{"compound": "SrTiO3 (amorphous)", "system": "reaction Sr-O + H2O → Sr-OH + H-O of one molecule with one Sr-O bond, at one 2.59 Å bond picked as typical, with the attacked Sr bonded to 7 O, and the leaving O to 1 Ti and 3 Sr at angles of 89°, 97° and 110° to the bond, at the transition state", "method": "r2SCAN+rVV10", "remark": "a learned potential made the glass; other bonds change too; the attacked bond doesn't fully break", "Bader charge of the attacked Sr [e]": 1.62, "Bader charge of the leaving O [e]": -1.32, "Bader charge of the molecule's O [e]": -1.31, "Bader charge of the transferred H [e]": 0.62}